* OH-terminated amorphous SiO₂ (4.1 OH nm⁻²), band of the Si-O stretch of OH bonded to Si (mixed with the motion of the slab's own bonds; symmetric Si-O stretch of OH bonded to Si; 4 modes per cell) at the reacting site before the step O-H* + HfCl4 → O-HfCl3* + HCl, 1.5 nm² cell: r2SCAN+rVV10 (remark: such values missed their lab check in r2SCAN+rVV10; one small patch, and a learned potential made the glass) harmonic wavenumber of the lowest mode in the band 931 cm^-1, harmonic vibrational frequency of the band's highest mode 981 cm^-1, ν̃_harm (E ⊥ surface) 970 cm^-1, harmonic frequency for in-plane polarization 950 cm^-1
* 2×1-reconstructed (100) face of silicon with each row consisting of identically oriented OH–Si–Si–H dimers, band of the bend of SiH bonded to three Si (8 modes per cell), 1.2 nm² cell: r2SCAN+rVV10 harmonic wavenumber of the lowest mode in the band 598 cm^-1, harmonic vibrational frequency of the band's highest mode 627 cm^-1